{"formula": "Sc2MnIr2NiAl2", "sg": "P-4m2", "xc": "PET-OMat-S (machine-learned potential)", "remark": "without LO-TO splitting", "highest phonon wavenumber at q = 0 (without LO–TO splitting) [1/cm]": 314}
{"formula": "LiGaS2", "sg": "I-42d", "xc": "PET-MAD-S 1.6+D3(BJ) (machine-learned potential)", "remark": "without LO-TO splitting", "highest phonon wavenumber at q = 0 (without LO–TO splitting) [1/cm]": 396}
{"formula": "USeAs", "sg": "P4/nmm", "xc": "GGA-PBEsol", "remark": "without LO-TO splitting", "highest phonon wavenumber at q = 0 (without LO–TO splitting) [1/cm]": 199}
{"formula": "Sc2TaFe", "sg": "Imm2", "xc": "HSE06", "remark": "without LO-TO splitting", "highest phonon wavenumber at q = 0 (without LO–TO splitting) [1/cm]": 289}
{"formula": "BiSn4As2", "sg": "P1", "xc": "PET-OMat-S (machine-learned potential)", "remark": "without LO-TO splitting", "highest phonon wavenumber at q = 0 (without LO–TO splitting) [1/cm]": 193}
{"formula": "Zn3Mg3SeTe5", "sg": "P3m1", "xc": "PET-MAD-S 1.6 (machine-learned potential)", "remark": "without LO-TO splitting", "highest phonon wavenumber at q = 0 (without LO–TO splitting) [1/cm]": 309}
{"formula": "Sn3Se2Te", "sg": "P-3m1", "xc": "optB88-vdW", "remark": "without LO-TO splitting", "highest phonon wavenumber at q = 0 (without LO–TO splitting) [1/cm]": 147}
{"formula": "CuMn4Hf5", "sg": "P4/mmm", "xc": "MACE-MPA-0 (machine-learned potential)", "remark": "without LO-TO splitting", "highest phonon wavenumber at q = 0 (without LO–TO splitting) [1/cm]": 198}
{"formula": "Sc5Hf3C8", "sg": "R-3m", "xc": "SevenNet-l3i5 (machine-learned potential)", "remark": "without LO-TO splitting", "highest phonon wavenumber at q = 0 (without LO–TO splitting) [1/cm]": 684}
{"formula": "Al2Ga3P4Sb", "sg": "Imm2", "xc": "GGA-PBEsol", "remark": "without LO-TO splitting", "highest phonon wavenumber at q = 0 (without LO–TO splitting) [1/cm]": 437}
{"formula": "InAl7As7Sb", "sg": "Cm", "xc": "PET-OMat-S (machine-learned potential)", "remark": "without LO-TO splitting", "highest phonon wavenumber at q = 0 (without LO–TO splitting) [1/cm]": 366}
{"formula": "TaTl2RbSe4", "sg": "I-42m", "xc": "GGA-PBEsol", "remark": "without LO-TO splitting", "highest phonon wavenumber at q = 0 (without LO–TO splitting) [1/cm]": 272}
{"formula": "LiAgSc2", "sg": "Cmcm", "xc": "PET-OMat-S (machine-learned potential)", "remark": "without LO-TO splitting", "highest phonon wavenumber at q = 0 (without LO–TO splitting) [1/cm]": 360}
{"formula": "Fe5PtPd3Ni", "sg": "P4mm", "xc": "EAM (force field)", "remark": "without LO-TO splitting", "highest phonon wavenumber at q = 0 (without LO–TO splitting) [1/cm]": 283}
{"formula": "SnNiAu2", "sg": "P4/mmm", "xc": "SevenNet-l3i5 (machine-learned potential)", "remark": "without LO-TO splitting", "highest phonon wavenumber at q = 0 (without LO–TO splitting) [1/cm]": 148}
{"formula": "CuPt2Mo", "sg": "I4/mmm", "xc": "EAM (force field)", "remark": "without LO-TO splitting", "highest phonon wavenumber at q = 0 (without LO–TO splitting) [1/cm]": 211}